When P_i in wurtzite gallium nitride (P63mc) is calculated with DD-RSH-CAM (remark: a lower state may be missing; this method missed its lab check), the (3+/+) level relative to the valence band maximum is 2.06 eV, the (3+/+) level's depth below the conduction band minimum is 1.57 eV, the (+/0) level relative to the valence band maximum is 2.15 eV, the donor ionization energy (+/0) is 1.48 eV, the acceptor ionization energy (0/-) is 3.22 eV and the (0/-) level's depth below the conduction band minimum is 0.42 eV.